We ran r2SCAN on the (11-20) face of AlB2-type ThAl2 (slab thickness = 8.8 Å) and found that its surface energy σ is 1.55 J m-2. When the (100) face of BaSrBi in I4/mmm (slab thickness = 10.2 Å) is calculated with PBEsol, the surface energy σ is 0.38 J m-2. We ran LDA on a Sc-on-Mo substitution in WMoSTe3 in P3m1 (site fraction 1/4) (remark: doubtful: it includes the strain energy of another functional's geometry) and found that its energy of substitution is -0.22 eV. We ran revPBE on Cs2BrCl in P4/mmm and found that its electron band mass is 0.33 m0.